{"formula": "cubic WO3", "case": "+1.5% biaxial strain in the (001) plane, other dimensions held", "experiment": "unstrained WO3 (P21/c): smallest direct gap 3.5 eV (direct optical gap, photoelectrochemical)", "xc": "GW (G₀W₀@PBEsol)", "calculated min. direct gap [eV]": 2.082}
{"formula": "hafnium selenide (HfSe2)", "case": "2D sheet", "xc": "GGA-PBE", "calculated min. direct gap [eV]": 1.491}
{"formula": "Zn3Se2S", "sg": "Cmc21", "xc": "HSE06@PBE", "calculated min. direct gap [eV]": 2.672}
{"formula": "indium gallium oxide (InGaO3)", "sg": "#161", "case": "-3% biaxial strain in the (0001) plane", "experiment": "unstrained InGaO3 (β-Ga2O3 type, C2/m): band gap 3.3 eV (approximate)", "xc": "GLLB-SC", "calculated min. direct gap [eV]": 3.926}
{"formula": "cubic TiSrO3", "case": "-1.5% uniaxial strain along [001], other dimensions held", "experiment": "unstrained TiSrO3 (cubic perovskite, Pm-3m): smallest direct gap 3.75 eV", "xc": "B3LYP", "calculated min. direct gap [eV]": 3.927}
{"formula": "Zn2SbI", "sg": "#156", "case": "on the lattice of Zn2AsI", "xc": "r2SCANh", "calculated min. direct gap [eV]": 0.200}
{"formula": "lithium zirconium oxide (Li8ZrO6)", "sg": "#148", "xc": "PBE0@PBE", "calculated min. direct gap [eV]": 7.968}
{"formula": "W2S3Te", "sg": "#44", "case": "-0.5% uniaxial strain along [100]", "xc": "PBE+D3(BJ)", "calculated min. direct gap [eV]": 0.801}
{"formula": "GeSi3", "sg": "#115", "case": "+3% biaxial strain in the (100) plane", "xc": "B3LYP", "calculated min. direct gap [eV]": 1.765}
{"formula": "gallium scandium chloride (GaScCl6)", "sg": "#146", "xc": "GW (G₀W₀@PBE)", "calculated min. direct gap [eV]": 5.850}
{"formula": "HgZn3S4", "sg": "P3m1", "case": "+0.75% biaxial strain in the (0001) plane", "xc": "HSE06@PBE", "calculated min. direct gap [eV]": 1.768}
{"formula": "Na3Li3P2", "sg": "P3m1", "xc": "r²SCAN", "calculated min. direct gap [eV]": 1.663}